DFT results

1. Al2CuSe4 in Fd-3m: SevenNet-l3i5 (machine-learned potential) lowest zone-center optical phonon frequency (negative if imaginary) 76.85 1/cm
2. cubic strontium stannate in Pm-3m: GGA-PBE lowest zone-center optical phonon frequency (negative if imaginary) 54.70 1/cm, average ε_∞ 4.423, orientationally averaged refractive index in the long-wavelength limit 2.103, linear birefringence (e-ray index minus o-ray index) 0.000
3. SnTiS4 in Pc: SevenNet-l3i5 (machine-learned potential) lowest zone-center optical phonon frequency (negative if imaginary) 63.46 1/cm
4. Fe2Cr2C in P4/mmm: MACE-MPA-0 (machine-learned potential) lowest zone-center optical phonon frequency (negative if imaginary) -26.09 1/cm